harmonic transition-state theory on rev-vdW-DF2 gives SiFI₃(ads) → SiI₃(ads) + F(ads) on Si-terminated IrSi(011) (axes b < a < c) (remark: this method missed its lab check on barriers; the path may rise further; only an estimate, as no saddle converged) a log10 of the forward rate constant in s⁻¹ (200 °C) of 11.7, a log10 of the forward rate constant in s⁻¹ (300 °C) of 11.9, a log10 of the forward rate constant in s⁻¹ (400 °C) of 12.1, a log10 of the backward rate constant in s⁻¹ (300 °C, per site at unit coverages) of -3.6 and a log10 of the reaction probability per collision from the gas (300 °C) of 0.0.